DFT results

[r2SCAN with HSE06 band edges] monoclinic BaV2TeO8 (P2_1/c, no. 14), La incorporated on the Ba sublattice: E(+/0) - E_VBM = 2.54 eV, E_CBM - E(+/0) = 1.34 eV